A neutral hafnium vacancy defect (Vac_Hf) in HfGa2 [#65] (36-atom cell) was studied in GGA-PBEsol, where its D(E) averaged from about 0.4 eV below to about 0.4 eV above E_F equals 0.365 states/eV per atom. A neutral copper vacancy defect (Vac_Cu) in AuAgCu2 [#47] (32-atom cell) was studied in DFT-LDA, where its D(E) averaged from about 0.4 eV below to about 0.4 eV above E_F equals 0.269 states/eV per atom. Within GGA-PBEsol, a neutral oxygen interstitial (O_i) in LaPdIn4Ga2 [#123] (32-atom cell) is found to have a D(E) averaged from about 0.4 eV below to about 0.4 eV above E_F of 0.305 states/eV per atom. TiIrSi [#62] was studied in MVS, where its D(E) averaged from about 0.4 eV below to about 0.4 eV above E_F equals 0.590 states/eV per atom. GeSbTe3 [#11] was studied in HSE06 hybrid DFT, where its D(E) averaged from about 0.4 eV below to about 0.4 eV above E_F equals 0.414 states/eV per atom. A15 Mo3Sn was studied in r2SCAN meta-GGA, where its D(E) averaged from about 0.4 eV below to about 0.4 eV above E_F equals 0.554 states/eV per atom. PtRhNiAl3 [I4/mmm] was studied in DFT-LDA, where its D(E) averaged from about 0.4 eV below to about 0.4 eV above E_F equals 0.389 states/eV per atom. Within r2SCAN meta-GGA, YbCuSb [#194] (remark: doubtful) is found to have a D(E) averaged from about 0.4 eV below to about 0.4 eV above E_F of 4.264 states/eV per atom. Within MS0, a neutral Si interstitial in Ca2Pt3NiSi4 [P-4m2] (30-atom cell) is found to have a D(E) averaged from about 0.4 eV below to about 0.4 eV above E_F of 0.387 states/eV per atom. Nitrogen on the oxygen site (N_O) (site 3 of 3) in WTi3O8 [#5] (1 in 24) was studied in DFT-LDA, where its D(E) averaged from about 0.4 eV below to about 0.4 eV above E_F equals 0.614 states/eV per atom, its degree of spin polarisation around E_F equals 14.95 %, its total spin moment per cell equals 1.995 μ_B and its largest local spin magnetic moment μ_spin equals 0.246 μ_B. Within r²SCAN+SOC, YC2 [#12] is found to have a D(E) averaged from about 0.4 eV below to about 0.4 eV above E_F of 0.111 states/eV per atom. Lanthanum on the yttrium site (La_Y) (3-fold site) in Y5Ir2Sb [#140] (5% La) was studied in v2-sregTM, where its D(E) averaged from about 0.4 eV below to about 0.4 eV above E_F equals 0.875 states/eV per atom. ZrVN2 [#156] was studied in HSE06 hybrid DFT, where its D(E) averaged from about 0.4 eV below to about 0.4 eV above E_F equals 0.360 states/eV per atom, its elastic tensor component C13 equals 173.8 GPa, its elastic tensor component C33 equals 483.3 GPa and its elastic tensor component C44 equals 177.3 GPa. A neutral antimony vacancy defect (Vac_Sb) in Ag6SnSb [#123] (32-atom cell) was studied in AM05, where its D(E) averaged from about 0.4 eV below to about 0.4 eV above E_F equals 0.304 states/eV per atom. Within HISS, osmium on the ruthenium site (Os_Ru) in SrRuGe3 [#107] (1 in 5) is found to have a D(E) averaged from about 0.4 eV below to about 0.4 eV above E_F of 0.431 states/eV per atom. A neutral tantalum vacancy defect (Vac_Ta) (site 2 of 5) in Ta5Nb3C4 [#8] (36-atom cell) was studied in HSE06 hybrid DFT, where its D(E) averaged from about 0.4 eV below to about 0.4 eV above E_F equals 0.288 states/eV per atom. Rh substituting for Fe in cubic perovskite SrFeO3 [Pm-3m] (25% Rh) was studied in GGA-PBEsol, where its D(E) averaged from about 0.4 eV below to about 0.4 eV above E_F equals 0.375 states/eV per atom, its degree of spin polarisation around E_F equals 16.34 %, its total spin moment per cell equals 11.13 μ_B and its largest local spin magnetic moment μ_spin equals 2.614 μ_B. A neutral Ca-on-Ag antisite (site 2 of 5) in Ca2Ag7Al3 [P2/m] (24-atom cell) was studied in DFT-LDA, where its D(E) averaged from about 0.4 eV below to about 0.4 eV above E_F equals 0.400 states/eV per atom. Sb3Se4 [#166] was studied in rVV10, where its D(E) averaged from about 0.4 eV below to about 0.4 eV above E_F equals 0.445 states/eV per atom. A neutral chromium-on-nickel antisite defect (Cr_Ni) (next to 4 Cr and 8 Ni) in CrFeNi6 [#123] (32-atom cell) was studied in r2SCAN meta-GGA (remark: doubtful), where its D(E) averaged from about 0.4 eV below to about 0.4 eV above E_F equals 0.791 states/eV per atom, its degree of spin polarisation around E_F equals 8.52 %, its total spin moment per cell equals 35.31 μ_B and its largest local spin magnetic moment μ_spin equals 3.190 μ_B. Within GGA-PBEsol, Zr2Ir3In2 [#166] is found to have a D(E) averaged from about 0.4 eV below to about 0.4 eV above E_F of 0.351 states/eV per atom. Within r²SCAN+SOC, mercury on the aluminum site (Hg_Al) in NiCu2Al [#123] (1 in 8) is found to have a D(E) averaged from about 0.4 eV below to about 0.4 eV above E_F of 0.398 states/eV per atom. Within r2SCAN meta-GGA, niobium on the titanium site (Nb_Ti) in MAX-phase Ti2GaN (1 in 16) is found to have a D(E) averaged from about 0.4 eV below to about 0.4 eV above E_F of 0.415 states/eV per atom. Within GGA-PBEsol, a neutral niobium-on-vanadium antisite defect (Nb_V) (next to 1 V) in Nb3V4Sn2 [#164] (36-atom cell) is found to have a D(E) averaged from about 0.4 eV below to about 0.4 eV above E_F of 1.027 states/eV per atom, a degree of spin polarisation around E_F of -1.54 %, a total spin moment per cell of 1.27 μ_B and a largest local spin magnetic moment μ_spin of 0.201 μ_B.